Simulation summary

Formula & Symmetry & Method & Magnetic moment per atom [μB per atom] & experiment \\
\hline
Mo$_{2}$ZnO$_{4}$ & P$\bar{1}$, No. 2 & r²SCAN+U & 0.00 & - \\
manganese aluminum germanide (MnAlGe) & Amm2, No. 38 & r²SCAN & 0.00 & MnAlGe (Cu2Sb type, P4/nmm): saturation moment per atom 0.567 μB (spontaneous moment) \\